{"formula": "Co₂PdRuGe₄", "sg": "No. 6", "xc": "DFT (PBE)", "average nearest-neighbor distance at the 10-coordinate Ru site [angstrom]": 2.670}
{"formula": "ordered WRuGe₀.₅Si₃.₅", "sg": "No. 6", "xc": "DFT (PBEsol)", "average nearest-neighbor distance at the 10-coordinate Ru site [angstrom]": 2.614}